Computed values

r2SCAN with HSE06 band edges predicts that Na on Ga's site in CuAu-ordered GaAlAs2 (P-4m2) (an ordered alloy) has a double acceptor level (-1/-2) above Ev of 0.58 eV and a double acceptor level (-1/-2) below Ec of 1.27 eV.
LAK + Boltzmann transport with a constant mean free path predicts that MgAu2Ga (#194) (r2SCAN structure) (remark: the same calculation in r2SCAN missed its lab check; so anisotropic that a polycrystal's value can lie far from the mean) has an ordinary RH (B ∥ a, B → 0, 295 K) of 4.33 ×10⁻¹⁰ m³/C, a normal Hall coefficient at 295 K in a weak magnetic field parallel to c (negative for n-type conduction) of 1.11 ×10⁻¹⁰ m³/C and an ordinary ⟨RH⟩ (295 K, B → 0, orientation average) of 3.26 ×10⁻¹⁰ m³/C.
r2SCAN+rVV10 predicts that XeF2 adsorbed on the clean m-HfO2(-111) surface (coverage 0.76 per nm², intact) (remark: at best metastable, as a reacted form is lower in r2SCAN+rVV10) has a deformation energy of the surface of 0.22 eV, an energy cost of distorting the adsorbate from its free geometry to its adsorbed geometry of 0.10 eV, an adsorbate-surface interaction energy relative to the deformed fragments of -1.30 eV, a nonlocal correlation contribution to the adsorption energy (dispersion) of -0.27 eV, a ΔZPVE upon adsorption of 0.02 eV and a largest harmonic wavenumber of the adsorbed species of 553 cm-1.
DFT (r2SCAN) gives an O atom (bonded to 2 Ga and 2 Zn; 3.50 Å from the defect) at an O vacancy (charge +2; the missing O was bonded to 1 In, 2 Ga and 1 Zn; nearest metals Ga at 2.2 Å, Ga at 2.2 Å, In at 2.3 Å, Zn at 2.7 Å and In at 3.3 Å) in InGaZnO4 (amorphous) (remark: not checked against measurements; a learned potential made the glass; without the cell's charged background, about 0.2 eV higher per unit of positive charge; with the core hole its sign may differ) an initial-state chemical shift of the O 1s binding energy from its mean in the defect-free film of 0.76 eV and an initial-state contribution to the O 1s binding energy shift, referenced to the same atom with no defect present of 0.06 eV.
HSE06 on r2SCAN geometries gives an O atom (neighbours Ga at 1.88 Å (which has 4 O), Zn at 2.01 Å (4 O), Ga at 2.05 Å (6 O), Ga at 2.17 Å (4 O); 2.97 Å from the defect) at an O vacancy holding one H (charge 0; as H on metal; the missing O was bonded to 3 Ga and 1 Zn; nearest metals Ga at 1.6 Å, Ga at 1.9 Å, Ga at 2.3 Å, Zn at 2.7 Å and Ga at 3.4 Å) in amorphous gallium zinc oxide with an atomic Ga:Zn ratio of 5:1 (remark: not checked against measurements; a learned potential made the glass; this form is never the stable one in HSE06) an isotropic hyperfine interaction constant of the ¹⁷O nucleus of -34.3 MHz, an oxygen-17 principal hyperfine parameter A of smallest magnitude of -26.9 MHz, a ¹⁷O HFC tensor principal value of intermediate magnitude of -27.0 MHz and a largest-magnitude principal component of the oxygen-17 hyperfine interaction of -49.0 MHz.
r2SCAN+rVV10 predicts that a free-standing (0001) film of 4 cation layers cut from layered hexagonal (P63/mmc) ZnO (indexed on a 3.4 × 3.4 × 4.4 Å cell, bare) (remark: this method missed its lab check) has a Δd_1,2/d_bulk (cation layers counted from the surface, average of both surfaces) of -2.2 % and a Δd_2,3/d_bulk (cation layers counted from the surface, average of both surfaces) of 1.2 %.
DFT (r2SCAN) gives an oxygen interstitial neighboring a substitutional arsenic dopant in Ge (germanium) (at the measured lattice, charge +1) a Bader charge of one Ge atom 3.7 Å from the defect center (lower value of the 2 types at that distance) of 0.02 e, a Ge QTAIM charge (single atom, 3.7 Å from the defect centre, higher-valued of 2 site types there) of 0.11 e, a Ge Bader charge (one atom, 3.9 Å from the defect center) of 0.02 e, a Ge Bader charge (one atom, 4.0 Å from the defect center) of -0.01 e, a Ge Bader charge (one atom, 4.3 Å from the defect center) of 0.00 e and a Ge Bader charge (one atom, 4.7 Å from the defect center) of 0.00 e.
RPBE//r2SCAN+rVV10 predicts that the etch step (*O)2Si(OH)2 + HF(g) → (*O)2SiF(OH) + H2O(g) (HF replacing OH, with a neighbouring group of the surface as the proton's relay) on amorphous SiO2 with 4.1 OH per nm² (at a site where one Si atom starts bonded to O at 1.60, O at 1.63, O at 1.64, O at 1.64 Å, 1.45 nm² cell) (remark: not checked against measurements; one patch of a glass that a learned potential made; one site of one small amorphous model; the surface is metastable, as it has a lower form) has an adsorption energy before reaction (negative if bound) of -0.46 eV, an E_rxn, isolated reactants to isolated products of -0.24 eV, a most favorable ΔEr among the sites examined, with reactants and products both at infinite separation of -0.41 eV and a reaction energy with products still adsorbed, relative to the separated reactants of 0.17 eV.
r2SCAN + T-matrix and Boltzmann transport predicts that As on Si's site in 3C-SiC (F-43m) (charge +1, no free-carrier scattering) (remark: this method missed its lab check on dopants that give free carriers; the defect's scattering is probably a little low; may not be converged in the phonon mesh) has a 300 K lattice thermal conductivity at a defect density of 1E17 cm-3 of 504 W/m·K, a phonon thermal conductivity at 300 K and a defect density of 1 × 10¹⁸ cm⁻³ of 494 W/m·K, a kL (300 K, defect conc. 1e19 cm⁻³) of 429 W/m·K, a κph (T = 300 K, N_def = 1 × 10²⁰ cm⁻³) of 266 W/m·K and a κph (T = 300 K, n_def = 1 × 10²¹ cm⁻³) of 118 W/m·K.
PBEsol (partly with r2SCAN force constants) + T-matrix and Boltzmann transport gives niobium replacing indium in c-indium oxide (C2-symmetric In site, charge +2, no free-carrier scattering) (remark: the same calculation in r2SCAN missed its lab check on dopants that give free carriers; the defect's scattering is probably a little low) a defect concentration for a 10% reduction in lattice thermal conductivity at 300 K of 1.2e+20 per cm³.
transition-state theory on optB88-vdW//r2SCAN+rVV10 gives the reaction AcOH → C2H3O2* + H* (by C-H scission; AcOH = acetic acid) on bare Pt(111) (1.07 nm² cell, gas at 10 Pa) (remark: r2SCAN+rVV10 missed its lab check on sticking probabilities; its electronic state is in doubt; with estimated vibrations) a lg(k/s⁻¹) for the reaction starting from the adsorbed state, 250 °C of 2.5.
r2SCAN+rVV10//rev-vdW-DF2 gives *CH3NHCH → *CH3NHC + *H over Ru(0001) (remark: not checked against measurements) a reaction energy at infinite separation of the adsorbed species of -0.75 eV.
ωB97X-D3(BJ) gives gaseous ZnF2⁺ (doublet, cation of: zinc difluoride) a net Hirshfeld charge on the Zn atom of 1.05 e, a Hirshfeld charge per F atom of -0.02 e, a spin population (Hirshfeld) of the zinc atom of 0.04 and a Hirshfeld spin density on each fluorine atom of 0.49.
HSE06 at r2SCAN's lattice gives the nitrogen vacancy neighboring oxygen replacing nitrogen in β-silicon nitride (charge -1, Cs symmetry, atom: the defect's O, with 2 Si as neighbours) an Einstein frequency along the stiffest axis (all other atoms fixed) of 864 cm-1.
transition-state theory on optB88-vdW//r2SCAN+rVV10 predicts that the reaction Mo(CO)6 → Mo(CO)5* + CO at a full inhibitor layer of hexafluoroacetylacetone (enol) (bound by Hhfac + OH* → C5HO2F6* + H2O; 2.7 per nm²) on a-Al2O3 with a surface OH coverage of 7.2 per nm² (1.11 nm² cell, gas at 10 Pa) (remark: not checked against measurements; from a constrained structure, not a true saddle; one patch of a glass that a learned potential made; the slab has a lower form; with estimated vibrations) has a lg(k/s⁻¹) for the reaction starting from the adsorbed state, 250 °C of -55.6.
ωB97M-V/SMD//B3LYP-D4 gives the breaking of the In-P bond in a cluster model of InP, InCl2(H2O)-PH2, on reaction with HF in the aqueous phase (3 further explicit waters, etchant at 1 mol/L, a path on which the metal first binds the new group) (remark: this method missed its lab check; the metal has fewer neighbors than in many solids, so may react far more easily than its film; the metal may hold too few waters; ωB97M-V's barriers on metals are below measured ones) a gas-phase electronic contribution to the activation free energy at 25 °C of -3.1 kJ mol⁻¹, a contribution of implicit solvation to the free energy of activation at 25 °C of 17.6 kJ mol⁻¹, a zero-point vibrational energy (ZPVE) contribution to the Gibbs energy of activation at 25 °C of -1.8 kJ mol⁻¹, a thermal enthalpy contribution to ΔG‡ at 25 °C of -0.2 kJ mol⁻¹ and an entropy correction (-TΔS) to the Gibbs activation energy at 25 °C of 53.8 kJ mol⁻¹.
r2SCAN with HSE06 band edges predicts that antimony replacing sulfur in zinc blende cadmium sulfide (#216) (remark: a further charge may be stable; a charge may not be stable; this method missed its lab check) has a maximum stable charge state of 5 e.
ωB97M-V/SMD//B3LYP-D4 predicts that the aqueous cleavage of the Ge-H bond of Ge(GeH3)3-H (a cluster model of germanium) by water (3 further explicit waters, in pure water, direct path with no adduct) (remark: this method missed its lab check; ωB97M-V's barriers for Ge and SiGe are far above those from measured etch rates) has an overall free-energy barrier ΔG‡ (25 °C, largest climb from the reactants or any earlier minimum) of 197.5 kJ mol⁻¹ and a log10 of the reaction rate per bond in 1/s from the Eyring equation for pure water at 25 °C of -21.8.
DFT (r2SCAN) predicts that an In atom (neighbours O at 2.06, 2.22, 2.26, 2.33, 2.52 and 2.55 Å; nearest metal Zn at 2.77 Å; 2.78 Å from the defect) with the most spin in its sphere at an O vacancy (charge +1; the missing O was bonded to 2 In and 2 Zn; nearest metals Zn at 1.7 Å, In at 2.3 Å, In at 2.8 Å, Zn at 3.1 Å and Ga at 3.1 Å) in amorphous InGaZnO_x (In/Ga/Zn molar ratio 1/1/2) (remark: a learned potential made the glass; it may ionize in a larger cell; this form is never the stable one in HSE06) has a spin-up minus spin-down s-electron count in the atomic PAW sphere of 0.079 electrons, a np↑ − np↓ within the atomic PAW sphere of 0.039 electrons and a nd↑ − nd↓ in the atom's PAW sphere of 0.004 electrons.
HSE06 on r2SCAN+rVV10 geometries gives a parallel bilayer of CdI2-type ZnCl2 on H-MoTe2 in AbA BcA stacking (sites lettered from the bottom, anions in capitals, strained to a common lattice) (remark: not checked against measurements) a valence band maximum at the K point with respect to the top-surface vacuum level of -5.089 eV, a fraction of the VBM state localized on layer 1 from the bottom of 100 %, a fraction of the VBM state localized on layer 2 from the bottom of 0.00 %, a vacuum-aligned CBM at K (top-side vacuum reference) of -3.554 eV, a layer 1 contribution to the CBM (layers counted from the bottom) of 100 % and a layer 2 contribution to the CBM (layers counted from the bottom) of 0.00 %.
PBEsol on rescaled r2SCAN geometries gives interstitial I in Al3Sc (Pm-3m) (most stable site, I takes a site of Al and pushes that atom out, I next to 10 Al and 4 Sc, host Al displaced off the lattice sites, I taken from I2 gas) (remark: not checked against measurements; the small cell strains the interstitial, raising its energy) an E_sol (no ZPE) of 5.17 eV and a solution energy with zero-point vibrational energy (ZPVE) evaluated at the r2SCAN level of 5.18 eV.
DFT (PBEsol) predicts that cleavage fracture on a (0001) plane decorated with Ti_Co substitutional defects in Co (cobalt) (#194) (4.78 Ti per nm² or 1 per 4 primitive cells of the plane, neutral cell, cut between atomic planes 1.98 Å apart) has a decohesion stress at 0.25 Å opening without atomic relaxation of 27.0 GPa, a decohesion stress at 0.45 Å opening without atomic relaxation of 34.1 GPa, a decohesion stress at 0.56 Å opening without atomic relaxation of 35.0 GPa, a decohesion stress at 0.65 Å opening without atomic relaxation of 34.6 GPa, a decohesion stress at 0.9 Å opening without atomic relaxation of 30.4 GPa and a decohesion stress at 1.4 Å opening without atomic relaxation of 18.9 GPa.
transition-state theory on r2SCAN+rVV10 gives one adsorbed Co atom on an Al(111) substrate (remark: this method missed its lab check on barriers; functionals disagree on its spin) a surface-diffusion hop rate per path, lowest-barrier direction, 25 °C of 3.8e+10 s⁻¹ and a surface-diffusion hop rate per path, lowest-barrier direction, 100 °C of 9.6e+10 s⁻¹.
r2SCAN+rVV10 predicts that XeF2 adsorbate on a substrate-free MoS2 monolayer (coverage 0.72 per nm², intact) has a Bader net charge on the adsorbed molecule or its fragments of -0.02 e and an adsorption-induced change in vacuum level, ΔE_vac of -0.01 eV.